Q: What does r2SCAN+U and HSE06 give for Ag3CrF6 [R-3c]?
A: The strongest IR peak position is 498 cm-1, the IR intensity of the most intense mode is 677 km/mol, the summed IR intensity ΣI_IR is 2326 km/mol and the maximum polar-mode LO frequency ωLO is 582 cm-1.